Calculations on YbSBr in Pmmn with GGA-PBEsol yield a PBEsol E$_g$ of the non-f bands at the Hubbard-I valence of 2.7 eV.